Computed values

Formula  System  Method  Remark  ΔE<sub>B</sub>(O 1s, initial state) with respect to the pristine-film O average [eV]  O 1s binding energy shift in the initial-state approximation, relative to the same atom without the defect [eV]
InGaZnO<sub>4</sub> quenched into the amorphous state at 270 K ps⁻¹  O atom (bonded to 1 In, 1 Ga and 2 Zn; 3.82 Å from the defect) at an O vacancy (charge 0; the missing O was bonded to 2 In and 1 Zn; nearest metals Zn at 1.7 Å, In at 1.9 Å, In at 2.4 Å, Zn at 2.9 Å and Zn at 3.1 Å)  r2SCAN meta-GGA  not checked against measurements; a learned potential made the glass; with the core hole its sign may differ  0.10  -0.06